Compound & Symmetry & Case & Method & Remark & E_f [eV] \\
\hline
monoclinic Al1 Ge2 O7 Y1 & No. 5 & neutral germanium monovacancy (V_Ge), relative to the pure elements, supercell of 33 atoms & r2SCAN & - & 11.1 \\
trigonal ordered Hf0.75Zr0.25P & No. 156 & neutral hafnium-on-zirconium antisite (Hf_Zr), relative to the pure elements, supercell of 32 atoms & PET-MAD-S 1.6 (machine-learned potential) & - & 0.3 \\
hexagonal Y1 Zr11 & No. 191 & neutral zirconium monovacancy (V_Zr) (next to 2 Y and 10 Zr), 36-atom simulation cell, Zr-rich chemical potentials & r2SCAN+SOC & doubtful: it includes the strain energy of another functional's geometry & 2.4 \\
monoclinic elemental iodine & No. 13 & neutral native iodine interstitial (I_i), relative to the pure elements, supercell of 32 atoms & r2SCAN+D3(BJ) & doubtful: it includes the strain energy of another functional's geometry & 1.7 \\
MgLaRu & P31m & neutral H interstitial, 27-atom cell, from the pure elements & rev-vdW-DF2 & doubtful: it includes the strain energy of another functional's geometry & -0.3 \\
Ca2Cu3ZnGe4 & P-4m2 & neutral Ca interstitial, 30-atom cell, from the pure elements & r2SCAN & doubtful & 2.8 \\
monoclinic C3 Hf1 Ti5 & No. 12 & neutral carbon monovacancy (V_C) (site 2 of 4), relative to the pure elements, supercell of 36 atoms & PBEsol & - & 2.5 \\
tetragonal La6 Se8 Y1 & No. 139 & neutral selenium monovacancy (V_Se) (6-fold site), relative to the pure elements, supercell of 30 atoms & PBEsol & - & 4.6 \\
ScMnGe & P31m & neutral C interstitial, 27-atom cell, from the pure elements & HSE06 & doubtful: it includes the strain energy of another functional's geometry & 1.0 \\
Mg2ZrPt3 & P4/mmm & neutral Pt vacancy (next to 4 Mg, 4 Pt and 4 Zr), 24-atom cell, from the pure elements & PBEsol & - & 2.5 \\
orthorhombic Al6 As5 Sb1 & No. 25 & neutral aluminum-on-antimony antisite (Al_Sb), relative to the pure elements, supercell of 72 atoms & TM & doubtful: it includes the strain energy of another functional's geometry & 2.6 \\
trigonal ordered Hf0.5Zr0.5C & No. 164 & neutral native zirconium interstitial (Zr_i), relative to the pure elements, supercell of 36 atoms & PET-OMat-S (machine-learned potential) & - & 8.6 \\
monoclinic Al2 In5 P4 Sb3 & No. 8 & neutral native aluminum interstitial (Al_i), relative to the pure elements, supercell of 42 atoms & TM & doubtful: it includes the strain energy of another functional's geometry & 1.8 \\
martensitic NbCo2Sn & - & neutral niobium monovacancy (V_Nb) (14-fold site), relative to the pure elements, supercell of 32 atoms & TM & doubtful: it includes the strain energy of another functional's geometry & 0.7 \\
trigonal C6 Nb2 Si3 W1 & No. 156 & neutral carbon monovacancy (V_C) (site 5 of 6), relative to the pure elements, supercell of 48 atoms & SG4 & doubtful: it includes the strain energy of another functional's geometry & 0.8 \\
Hf4GeSi & I422 & neutral Hf vacancy, 24-atom cell, from the pure elements & PBEsol & - & 4.4 \\